Computed values

ordered NiGe0.5Si0.5(010) slab [P2_1/m, No. 11], 5.1 Å thick film; PBE; mean density of states in a window of roughly ±0.2 eV centred on EF 0.507 states/eV per atom
AuAlTe2 [R3m, No. 160]; revPBE+D3(BJ); mean density of states in a window of roughly ±0.2 eV centred on EF 0.202 states/eV per atom; mean carrier speed at the Fermi energy 3.679 10⁵ m/s
ordered Mo0.75W0.25Si2(010) slab [Immm, No. 71], 3.9 Å thick film; WC; mean density of states in a window of roughly ±0.2 eV centred on EF 1.123 states/eV per atom
Ru2IrAg(110) slab [Pmmm, No. 47], 4.5 Å thick film; PBE; mean density of states in a window of roughly ±0.2 eV centred on EF 1.306 states/eV per atom